## Mg2NiFeO4 (space group Imma)
r2SCAN+U results
calculated minimum direct band gap: 1.98 eV

## Tl2HgS2 (space group Cmce)
HSE results
calculated minimum direct band gap: 1.80 eV

## bismuth orthoborate (space group Ama2, #40)
HSE results
calculated minimum direct band gap: 4.61 eV

## Li2Se (space group P63/mmc)
HSE results
calculated minimum direct band gap: 3.80 eV

## B1 rubidium fluoride
HSE results
calculated minimum direct band gap: 7.62 eV
density: 3.77 g/cm3
ΔE vs. competing phases: -565 meV atom⁻¹
expt.: band gap 10.3 eV (NaCl structure), density 3.844 g/cm³ (NaCl structure, 298 K, X-ray density, X-ray diffraction)

## LiYZr2O6 (space group Pmc2_1, #26)
HSE results
calculated minimum direct band gap: 6.14 eV

## KCuF4 (space group P-62m)
r²SCAN results
calculated minimum direct band gap: 1.38 eV

## ordered Na0.5Li0.5BF4 (space group Ima2, #46)
r2SCAN0 results
calculated minimum direct band gap: 12.04 eV
density: 2.54 g/cm3
ΔE vs. competing phases: 20 meV atom⁻¹